formula  symmetry  system  functional  remark  result
ZrTi$_7$N$_8$  Fm$\bar{3}$m  (100) face  r2SCAN  -  r²SCAN adsorption energy of OH -1.77 eV
Ti2Pd4Zn  I4/mmm  slab: large  r2SCAN  −1.45 eV on another face  r²SCAN adsorption energy of OH -0.64 eV
HfTi$_3$PtB$_7$  P$\bar{3}$m1  (0001) face, slab: large  r2SCAN  -  r²SCAN adsorption energy of OH 0.83 eV
HfPt$_6$Ag  P4/mmm  -  r2SCAN  −1.09 eV on another face  r²SCAN adsorption energy of OH -0.12 eV
AlIr2O6  Cmmm  (010) surface, slab: large  r2SCAN  -  r²SCAN adsorption energy of OH 1.15 eV; r²SCAN adsorption energy of OOH 3.86 eV; ΔE$_{ad}$(OH) − ΔE$_{ad}$(OOH) from DFT with r²SCAN -2.71 eV
LiNi4Ga3Rh4O16  P-4m2  (001) surface, slab: large  r2SCAN  -  r²SCAN adsorption energy of OH -0.08 eV; r²SCAN adsorption energy of OOH 2.71 eV; ΔE$_{ad}$(OH) − ΔE$_{ad}$(OOH) from DFT with r²SCAN -2.8 eV
AgCuSnTe$_3$  P2$_1$/m  (001) face  r2SCAN  -  r²SCAN adsorption energy of OH -0.11 eV; r²SCAN adsorption energy of OOH 3.43 eV; ΔE$_{ad}$(OH) − ΔE$_{ad}$(OOH) from DFT with r²SCAN -3.55 eV
PdRuSbTe$_3$  Pca2$_1$  (010) face  r2SCAN  -  r²SCAN adsorption energy of OH 0.23 eV; r²SCAN adsorption energy of OOH 3.74 eV; ΔE$_{ad}$(OH) − ΔE$_{ad}$(OOH) from DFT with r²SCAN -3.51 eV
Cs$_2$Pd$_9$Pt$_4$Rh$_2$Te$_{30}$  P$\bar{3}$1m  (0001) face, slab: large  r2SCAN  -  r²SCAN adsorption energy of OH 0.55 eV; r²SCAN adsorption energy of OOH 3.53 eV; ΔE$_{ad}$(OH) − ΔE$_{ad}$(OOH) from DFT with r²SCAN -2.98 eV
CoNi$_9$  Cmc2$_1$  (010) face  r2SCAN  -  r²SCAN adsorption energy of OH -0.77 eV
Ag$_3$Hg$_2$Zn$_2$  I4/mmm  (001) face, slab: large  r2SCAN  -  r²SCAN adsorption energy of OH 0.53 eV; r²SCAN adsorption energy of OOH 3.93 eV; ΔE$_{ad}$(OH) − ΔE$_{ad}$(OOH) from DFT with r²SCAN -3.4 eV
Ni4Co4Ga3O16  P-4m2  (001) surface  r2SCAN  -  r²SCAN adsorption energy of OH 0.53 eV
Ni$_2$GeSi  P2$_1$/m  -  r2SCAN  −0.46 eV on another face  r²SCAN adsorption energy of OH -1.47 eV
MgMo$_9$Zn$_7$Al$_{18}$Ge  P1  (100) face  r2SCAN  -  r²SCAN adsorption energy of OH -1.45 eV; r²SCAN adsorption energy of N$_2$ -1.18 eV; ΔE$_{ad}$(OH) − ΔE$_{ad}$(N$_2$) from DFT with r²SCAN -0.26 eV